Computed values

At the PET-OMAD-S (machine-learned potential) level, Cd4SeTe3 in Pm, monoclinic ((001) biaxial strain, ε = -1.5%) shows an energy relative to the unstrained cell of 2.702 meV/atom and a mean in-plane stress, positive in tension of -0.892 GPa.
According to PBEsol, beta-NaS (under biaxial strain of +3% in the (0001) plane, other dimensions fixed) has an energy relative to the unstrained cell of 7.563 meV/atom and a mean in-plane stress, positive in tension of 2.098 GPa.
According to MEAM (force field), Co2Fe3 in C2/m, monoclinic ((001) biaxial strain, ε = -1.2%) has an energy relative to the unstrained cell of 4.319 meV/atom and a mean in-plane stress, positive in tension of -5.128 GPa.
According to LDA, Ge2As2Te5 in P-3m1 (-1.5% uniaxial strain along [11-20]) has an energy relative to the unstrained cell of 1.562 meV/atom and a uniaxial stress, positive in tension of -1.267 GPa.
According to r2SCAN, Cs2RbTlCl4 in I4/mmm (-2% uniaxial strain along [001]) has an energy relative to the unstrained cell of 1.969 meV/atom and a uniaxial stress, positive in tension of -0.845 GPa.
According to PBEsol, B1 ZnO (uniaxial [001] strain of +1.5%, laterally clamped) has an energy relative to the unstrained cell of 1.482 meV/atom and a uniaxial stress, positive in tension of 3.523 GPa.
According to SevenNet-l3i5+D3(BJ) (machine-learned potential), Cs4ZnP2 in R-3m, rhombohedral ((0001) biaxial strain, ε = +0.8%) has an energy relative to the unstrained cell of 0.437 meV/atom and a mean in-plane stress, positive in tension of 0.194 GPa.
At the PET-OMAD-S (machine-learned potential) level, MgRuPdIn in F-43m, cubic ((111) biaxial strain, ε = -2.4%) shows an energy relative to the unstrained cell of 17.26 meV/atom and a mean in-plane stress, positive in tension of -7.496 GPa.
According to PBEsol, HfZr2TiO8 in I-42m, tetragonal ((001) biaxial strain, ε = +2%) has an energy relative to the unstrained cell of 13.33 meV/atom and a mean in-plane stress, positive in tension of 9.570 GPa.
At the PBEsol level, Ag2ZnSiO4 in Pc, monoclinic (under biaxial strain of +3% in the (001) plane, other dimensions fixed) shows an energy relative to the unstrained cell of 15.68 meV/atom and a mean in-plane stress, positive in tension of 6.183 GPa.
According to PBEsol, MgZnO2 in P4/mmm, tetragonal (uniaxial [110] strain of +1%, laterally clamped) has an energy relative to the unstrained cell of 0.487 meV/atom and a uniaxial stress, positive in tension of 2.562 GPa.
According to PBEsol, cubic Ca2Sn (uniaxial [001] strain of +2%, laterally clamped) has an energy relative to the unstrained cell of 2.715 meV/atom and a uniaxial stress, positive in tension of 1.295 GPa.
According to rev-vdW-DF2, WSSe in P-3m1 (-2.4% biaxial strain in the (0001) plane) has an energy relative to the unstrained cell of 19.51 meV/atom and a mean in-plane stress, positive in tension of -6.732 GPa.
At the PBEsol level, Sr3CaBr8 in I4/mmm, tetragonal (uniaxial [001] strain of +3%, laterally clamped) shows an energy relative to the unstrained cell of 5.590 meV/atom and a uniaxial stress, positive in tension of 1.833 GPa.
At the LDA level, RbScTe2 in R-3m (-1% uniaxial strain along [1-100]) shows an energy relative to the unstrained cell of 0.489 meV/atom and a uniaxial stress, positive in tension of -0.472 GPa.
At the SOGGA11 level, Cs2CoS2F in P-3m1, trigonal (uniaxial [0001] strain of +2.25%, laterally clamped) shows an energy relative to the unstrained cell of 1.724 meV/atom and a uniaxial stress, positive in tension of 1.228 GPa.
At the r2SCAN level, PdF4 in Fdd2, orthorhombic (under biaxial strain of +2.4% in the (001) plane, other dimensions fixed) shows an energy relative to the unstrained cell of 5.836 meV/atom and a mean in-plane stress, positive in tension of 2.970 GPa.
At the r2SCAN level, InGaAl2N4 in P-42m, tetragonal ((110) biaxial strain, ε = +2.4%) shows an energy relative to the unstrained cell of 15.99 meV/atom and a mean in-plane stress, positive in tension of 9.017 GPa.
According to HSEsol+SOC, YZrIr2Al in I-4m2, tetragonal (ε_[001] = +2.4%, uniaxial) (remark: doubtful) has an energy relative to the unstrained cell of 5.356 meV/atom.
According to r2SCAN, CsH2I in Pmmn, orthorhombic ((001) biaxial strain, ε = +0.8%) has an energy relative to the unstrained cell of 0.203 meV/atom and a mean in-plane stress, positive in tension of 0.127 GPa.
At the vdW-DF-cx level, SrTiO3 in R-3 (+1.5% biaxial strain in the (10-10) plane) shows an energy relative to the unstrained cell of 3.687 meV/atom and a mean in-plane stress, positive in tension of 2.938 GPa.
At the Tersoff (force field) level, Ge3Si5 in P-4m2, tetragonal ((110) biaxial strain, ε = +3.6%) shows an energy relative to the unstrained cell of 23.85 meV/atom and a mean in-plane stress, positive in tension of 4.869 GPa.
At the HSE06 level, In3Al2N2P3 in R3m, rhombohedral (ε_[1-100] = -1.2%, uniaxial) shows an energy relative to the unstrained cell of 0.697 meV/atom and a uniaxial stress, positive in tension of -1.262 GPa.
According to PET-OMat-S+D3(BJ) (machine-learned potential), In4NSbPAs in Cm, monoclinic (uniaxial [010] strain of +1.5%, laterally clamped) has an energy relative to the unstrained cell of 1.422 meV/atom and a uniaxial stress, positive in tension of 1.214 GPa.
At the PBEsol level, AgAlSe2 in P-4m2, tetragonal ((001) biaxial strain, ε = +0.75%) shows an energy relative to the unstrained cell of 0.495 meV/atom and a mean in-plane stress, positive in tension of 0.435 GPa.
According to LDA, Ag2Ga2S3Te in C2, monoclinic ((001) biaxial strain, ε = +3%) has an energy relative to the unstrained cell of 9.831 meV/atom and a mean in-plane stress, positive in tension of 2.347 GPa.
At the PBEsol level, Mg2ZnO3 in Cc, monoclinic ((001) biaxial strain, ε = +2.4%) shows an energy relative to the unstrained cell of 10.21 meV/atom and a mean in-plane stress, positive in tension of 5.611 GPa.
According to PET-MAD-S 1.6 (machine-learned potential), Ac2Lu2Te5S in Cm (-1.6% biaxial strain in the (010) plane) has an energy relative to the unstrained cell of 5.471 meV/atom and a mean in-plane stress, positive in tension of -1.688 GPa.
At the r2SCAN level, KTaAs2 in I-42d, tetragonal ((001) biaxial strain, ε = +0.8%) shows an energy relative to the unstrained cell of 0.445 meV/atom and a mean in-plane stress, positive in tension of 0.266 GPa.
According to LAK, BaTeSe2 in P4mm, tetragonal ((001) biaxial strain, ε = +2%) has an energy relative to the unstrained cell of 10.23 meV/atom and a mean in-plane stress, positive in tension of 2.416 GPa.
According to PBEsol, C40 CrSi2 (under biaxial strain of -1.5% in the (0001) plane, other dimensions fixed) has an energy relative to the unstrained cell of 8.681 meV/atom and a mean in-plane stress, positive in tension of -8.339 GPa.
According to PBEsol, Cs2K3NaH4F2 in C2, monoclinic ((001) biaxial strain, ε = +1.5%) has an energy relative to the unstrained cell of 0.903 meV/atom and a mean in-plane stress, positive in tension of 0.415 GPa.